Compound  Symmetry  Case  Functional  Result
B3GaAlSb5  R3m, rhombohedral  -  PBEsol  DOS near EF (about ±0.2 eV) 0.116 states/eV per atom
Cu3Au-type Ni3Sn  -  -  HSE12  DOS near EF (about ±0.2 eV) 0.284 states/eV per atom; ⟨vF⟩ 3.120 10⁵ m/s
CaYPt4Zn2  P-6m2  -  WC  DOS near EF (about ±0.2 eV) 0.401 states/eV per atom
MgAuAgIn  F-43m, cubic  lattice parameters set to MgIrAgIn values  r2SCAN  DOS near EF (about ±0.2 eV) 0.196 states/eV per atom; ⟨vF⟩ 14.48 10⁵ m/s; Drude ħω_p (rms average over x, y and z) 7.964 eV; direction-averaged ρλ 11.56 10⁻¹⁶ Ω m²